Simulation summary

Compound & Space group & Case & Functional & Remark & Formation enthalpy [eV] \\
\hline
Ag5Zn2Ga4 & P-1 & neutral Ag vacancy (site 2 of 3), 33-atom cell, from the pure elements & SOGGA & doubtful: it includes the strain energy of another functional's geometry & 0.85 \\
Al7GaP3As5 & Pm & neutral missing arsenic atom (site 4 of 5), 32-atom supercell, elemental reference states & HSE06 & doubtful: it includes the strain energy of another functional's geometry & 4.52 \\
MgB2C2 & Pnnm & neutral missing boron atom, 60-atom supercell, elemental reference states & r2SCAN+rVV10 & - & 4.87 \\
Zr6BI12 & R-3 & neutral B interstitial, 38-atom cell, from the pure elements & r2SCAN+SOC & doubtful: it includes the strain energy of another functional's geometry & 1.09 \\
Sn7Ge6Si3 & Pm & neutral antisite tin on the silicon sublattice (site 1 of 3), 32-atom supercell, elemental reference states & PET-MAD-S 1.6 (machine-learned potential) & - & -0.10 \\
ZnTi4N2 & Cmcm & neutral missing titanium atom (4-fold site), 42-atom supercell, elemental reference states & PBEsol & - & 5.12 \\
Al5InAs3Sb3 & P3m1 & neutral missing arsenic atom (next to 4 Al), 36-atom supercell, elemental reference states & vdW-DF-cx & doubtful: it includes the strain energy of another functional's geometry & 3.49 \\
HgCdSeTe & P3m1 & neutral antisite tellurium on the cadmium sublattice (next to 4 Se), 32-atom supercell, elemental reference states & PBEsol & - & 2.13 \\
Mg14AgIn & P4/mmm & neutral Mg vacancy (site 4 of 5), 32-atom cell, from the pure elements & r2SCAN-L & doubtful: it includes the strain energy of another functional's geometry & 0.96 \\
TaNb4TiC6 & P1 & neutral missing carbon atom (next to 4 Nb and 2 Ti), 36-atom supercell, elemental reference states & PET-OMAD-S (machine-learned potential) & - & 0.16 \\
AlGa5Sb6 & Pm & neutral antisite gallium on the antimony sublattice (site 2 of 6), 24-atom supercell, elemental reference states & SevenNet-0 (machine-learned potential) & - & 0.76 \\
Cu4LaP3 & P4/mmm & neutral oxygen interstitial, 32-atom supercell, elemental reference states & SOGGA & doubtful: it includes the strain energy of another functional's geometry & -1.70 \\